Computed values

| crystal | symmetry | system | theory | result |
|---|---|---|---|---|
| orthorhombic AlZr₃N | Cmcm | uniaxial strain ∥ [010]: +3% | hybrid DFT (HSE06) | DOS within ~0.2 eV of E_F 0.402 states/eV per atom |
| InB2P2Sb | P3m1 | - | vdW-DF3-opt1 | DOS within ~0.2 eV of E_F 0.158 states/eV per atom |
| Ga3Al2N4Sb | Cm | - | v2-sregTM | DOS within ~0.2 eV of E_F 0.166 states/eV per atom |
| rhombohedral Sn₄AuAg₂ | R-3m | pressurized to 2.5 GPa | DFT (r2SCAN) | DOS within ~0.2 eV of E_F 0.401 states/eV per atom |
| Co3PdNi4 | C2/m | +2% biaxial strain in the (100) plane | DFT (r2SCAN) | DOS within ~0.2 eV of E_F 0.949 states/eV per atom; spin polarization P close to the Fermi level -71.78 %; highest spin magnetic moment among all atomic sites 1.957 μ_B |
| tetragonal ordered MnIr₂Ga₀.₅Al₀.₅ | P4/mmm | - | PBEsol+SOC | DOS within ~0.2 eV of E_F 0.593 states/eV per atom; highest spin magnetic moment among all atomic sites 3.380 μ_B; largest orbital moment magnitude on any atom 0.105 μ_B |
| tetragonal ordered Cu₄Sn₀.₅Ge₀.₅ | P422 | uniaxial strain ∥ [110]: -0.5% | DFT (LDA) | DOS within ~0.2 eV of E_F 0.253 states/eV per atom |
| Ta2RuGe2 | P4/mbm | - | DFT (LDA) | DOS within ~0.2 eV of E_F 0.317 states/eV per atom |